First-principles data

compound; space group; system; method; remark; result
SnSi4C5; P3m1; -0.8% biaxial strain in the (0001) plane; DFT (PBEsol); -; lattice strain perpendicular to the (0001) planes 0.203 %
In5GaP6; P31m; -; PET-OMat-S (machine-learned potential); -; enthalpy of formation -0.26 eV/atom
Pt2AuAg; Pmm2; -; DFT (PBEsol); -; enthalpy of formation 0.00 eV/atom
MgMnTe2; R3m; -; DFT (PBEsol); not the ground state; "maximum local spin moment 4.333 μ_B; orientationally averaged effective hole mass (harmonic average) 0.304 m0"
Nb3VC3Si; P3m1; -3% strain along the [1-100] axis, no transverse cell relaxation; PET-OMAD-S (machine-learned potential); -; "energy relative to the unstrained structure 12.38 meV per atom; axial stress under uniaxial loading (tensile positive) -11.62 GPa"
LiBaP; P-62m; (0001)-plane biaxial strain: +2.4%; GW (G₀W₀@PBE); -; computed E_g (direct) 1.353 eV
TiGaO3; R3c; -; DFT (PBEsol); -; "N(E) within ~0.2 eV of E_F 0.564 states/eV per atom; spin polarization P close to the Fermi level 96.69 %; maximum local spin moment 0.843 μ_B"
LaNi3; R-3m; +1% biaxial strain in the (0001) plane; AM05; -; computed E_g 0.00 eV